Formula; Space group; Case; Theory; Remark; Result
dissociation of gaseous SeH(SH)⁻ into SeH⁻ and SH; -; -; ωB97M-V//ωB97X-D3(BJ); not checked against measurements; dissociation energy at 0 K 1.14 eV
gas-phase dissociative electron attachment e⁻ + TeCl(OEt) → TeCl⁻ + OEt; -; -; CCSD(T)//ωB97X-D3(BJ); "not checked against measurements; a structure keeps a stray imaginary mode"; thermochemical threshold energy at 0 K 0.00 eV
Al3Os2; No. 139; interstitial Al; r2SCAN + defect scattering theory; "not checked against measurements; may not be converged with the cell's size; a host atom left its site as it relaxed; spin-orbit coupling would change it"; "residual resistivity in the dilute limit (averaged over directions) 38.6 μΩ cm per at.%; residual resistivity in the dilute limit (along a) 15.7 μΩ cm per at.%; residual resistivity in the dilute limit (along c) 84.5 μΩ cm per at.%"
amorphous In-Ga-Zn-O (In:Ga:Zn = 1:2:1); -; "O atom (bonded to 3 Ga; 2.92 Å from the defect) at an O vacancy (charge +2; the missing O was bonded to 3 Ga; nearest metals Ga at 2.0 Å, Ga at 2.1 Å, Ga at 2.2 Å, Zn at 2.7 Å and Zn at 3.1 Å)"; DFT (r2SCAN); "not checked against measurements; a learned potential made the glass; without the cell's charged background, about 0.2 eV higher per unit of positive charge; with the core hole its sign may differ"; "initial-state O 1s binding-energy shift (relative to its element's mean in the defect-free film) 0.12 eV; initial-state O 1s binding-energy shift (relative to the same atom without the defect) 0.25 eV"
Zn impurity at the Σ7 (321)[-111] symmetric tilt grain boundary of face-centered cubic Cu; -; 0.96 nm² per solute atom; DFT-PBEsol; only its sign in r2SCAN was checked against measurements; Rice-Wang change in the work of separation per solute atom (negative if embrittling) (solute at its most stable site on either fracture surface) -0.20 eV
copper cluster (n = 6) on a graphene support; -; prior to any reaction with the substrate; DFT-PBEsol; "the same calculation in r2SCAN+rVV10 missed its lab check; the flat form may be barely stable, or a saddle; the flat form isn't level"; energy of the heaped or upright form less the flat-lying form -0.33 eV
wurtzite GaN with Lu on 33.3% of the cation sites; -; (0001) film at +3% biaxial strain, one quasi-random Ga32Lu16N48 cell, single domain; DFT (r2SCAN); not checked against measurements; "elastic constant C11 232 GPa; elastic constant C12 107 GPa; elastic constant C13 106 GPa; elastic constant C33 188 GPa; elastic constant C44 85 GPa"
dissociation of adsorbed CH2CHCHCH2O into adsorbed CH2CHCHCHO and H on Ir(211); -; -; RPBE//rev-vdW-DF2; not checked against measurements; reaction energy (each species adsorbed separately) -0.59 eV
amorphous In-Ga-Zn-O (In:Ga:Zn = 2:1:1); -; "O atom (bonded to 1 In, 2 Ga and 1 Zn; 3.28 Å from the defect) at an O vacancy (charge 0; the missing O was bonded to 2 Ga and 1 Zn; nearest metals Zn at 1.5 Å, Ga at 1.6 Å, Ga at 2.3 Å, Ga at 2.5 Å and Ga at 3.4 Å)"; HSE06 on r2SCAN geometries; "such values missed their lab check; a learned potential made the glass"; quadrupole coupling C_Q of ¹⁷O -1.72 MHz
sp²-hybridized amorphous BN; -; one NH3 molecule, lowest-energy interstitial site of one cell, centre 2.07 Å from the nearest pristine host atom, shortest contact with the host N···B 1.62 Å, static configuration; r2SCAN+rVV10; "the glass is a bond-switching model; for the intact gas, which may also react with the glass"; "harmonic wavenumber of the guest with the glass held still (7th highest mode) 940 cm-1; harmonic wavenumber of the guest with the glass held still (8th highest mode) 900 cm-1; harmonic wavenumber of the guest with the glass held still (9th highest mode) 500 cm-1; harmonic wavenumber of the guest with the glass held still (10th highest mode) 360 cm-1; harmonic wavenumber of the guest with the glass held still (11th highest mode) 330 cm-1; harmonic wavenumber of the guest with the glass held still (12th highest mode) 250 cm-1"
an extra Li atom in organosilicate glass (SiCOH) with one methyl group to each Si; -; charge +1, mean over cells; r2SCAN+rVV10 on r2SCAN geometries; "not checked against measurements; the glass is a bond-switching model"; barrier to migrate 10 Å from its lowest site 0.92 eV
SiC on Si-terminated tetragonal WSi2(112); -; -; rev-vdW-DF2; the surface itself rearranges; "shortest bond from adsorbate C to surface Si 1.83 Å; shortest bond from adsorbate C to surface W 2.29 Å; shortest bond from adsorbate Si to surface Si 2.44 Å; shortest bond from adsorbate Si to surface W 2.74 Å; C-Si bond length within the adsorbate 1.90 Å"
amorphous indium-zinc oxide (5:1 In:Zn); -; "O atom (bonded to 3 In and 1 Zn; to 4 In without the defect; 3.13 Å from the defect) at an O vacancy holding one H (charge +1; as H on metal; the missing O was bonded to 4 In; nearest metals In at 2.0 Å, In at 2.2 Å, In at 2.8 Å, In at 3.0 Å and In at 3.6 Å)"; HSE06 on r2SCAN geometries; "such values missed their lab check; a learned potential made the glass; the sign means little, as η is near 1"; quadrupole coupling C_Q of ¹⁷O 3.98 MHz
diamond cubic Si; Fd-3m; As on Si's site next to Se on Si's site, charge +1, atom: As with 3 Si at 2.37 to 2.38 Å, part of the defect; HSE06 ΔSCF on r2SCAN geometries; "such values missed their lab check; one k-point can split like atoms by about 0.3 eV"; core-level As 3d binding-energy shift (relative to As on Si's site at charge +1) -1.16 eV
amorphous InGaZnO4 (a-InGaZnO4); -; "Zn atom (bonded to 3 O and 1 H; to 4 O without the defect; 1.65 Å from the defect) at an O vacancy holding one H (charge -1; as H on metal; the missing O was bonded to 3 In and 1 Zn; nearest metals Zn at 1.6 Å, In at 2.0 Å, In at 2.3 Å, In at 2.5 Å and Ga at 3.6 Å)"; DFT (r2SCAN); "not checked against measurements; a learned potential made the glass; metals trap two of the electrons, and in HSE06 such forms are almost never as stable as charge +1; without the cell's charged background, about 0.2 eV higher per unit of positive charge; with the core hole its sign may differ"; "initial-state Zn 1s binding-energy shift (relative to its element's mean in the defect-free film) 0.47 eV; initial-state Zn 1s binding-energy shift (relative to the same atom without the defect) 0.43 eV"
F adatom on the Mo(110) surface with an initial O areal density of 6.2 nm⁻²; -; surface cell area 1.12 nm²; rev-vdW-DF2; -; "net Bader charge on the adsorbate -0.70 e; work function change on adsorption 0.12 eV; highest harmonic wavenumber of the adsorbate 381 cm-1"